Rb4K6Tl5Cl15 (Immm, #71) | r²SCAN+rVV10 | volume: 32.2 Å³/atom
BaCaCu2P2 (P-3m1, #164) | r²SCAN | net magnetic moment: 0.00 μB/atom